Simulation summary

BaPb2MgO (P4/mmm) was studied in HSE06 hybrid DFT, where its volume equals 27.2 Å³/atom. SrAuSi (I-4m2) was studied in PET-MAD-S 1.6 (machine-learned potential), where its lowest optical phonon at the zone centre (negative if imaginary) equals 60.97 cm⁻¹.